First-principles data

Within transition-state theory on optB88-vdW//r2SCAN+rVV10, thiophene adsorbed on amorphous Al2O3 with 7.2 OH per nm² (1.11 nm² cell) (remark: not checked against measurements; includes a surface proton's move; one patch of a glass that a learned potential made; the slab has a lower form) is found to have a Arrhenius activation energy of molecular desorption (250 °C) of 0.68 eV, a log10 of the rate constant of molecular desorption in s⁻¹ (150 °C) of 7.8, a log10 of the rate constant of molecular desorption in s⁻¹ (250 °C) of 9.4, a log10 of the rate constant of molecular desorption in s⁻¹ (350 °C) of 10.4 and a log10 of the rate constant of molecular desorption in s⁻¹ (450 °C) of 11.2.
Within r2SCAN-D4//ωB97X-D3(BJ), the gas-phase ion-pair formation e⁻ + SiF(OEt) → Si(OEt)⁺ + F⁻ + e⁻ (remark: not checked against measurements) is found to have a thermochemical threshold energy at 0 K of 9.36 eV.
thermal ALD of RhSi on Si-terminated MnP-type RhSi(011) (axes b < a < c) from Rh(Me-amd)(CO)2, then SiH3CH3 (doses: 10 Pa for 2 s then 100 Pa for 10 s, with 5 s purges, Me-amd: N,N'-dimethylacetamidinate) was studied in a mean-field microkinetic model on optB88-vdW//rev-vdW-DF2 (worse than guessing on published processes) (remark: this model missed its lab check; growth from the precursor alone may be false; the precursor already loosens a ligand as it lands; the model has no sink for the precursor's carbon, so any that stays limits growth; unlimited, CVD-like growth from an endless supply of gas, with solid C favoured), where its net Rh growth per cycle (200 °C) equals 5.7 atoms/nm² and its net Si growth per cycle (200 °C) equals 5.8 atoms/nm².
Reacted N2O (split into N2 (on W) and O (on W)) on pristine W(110) (adsorbed at an areal density of 0.88/nm²) was studied in r2SCAN on r2SCAN+rVV10 geometries (remark: other products may be lower), where its work function with the adsorbate equals 4.94 eV.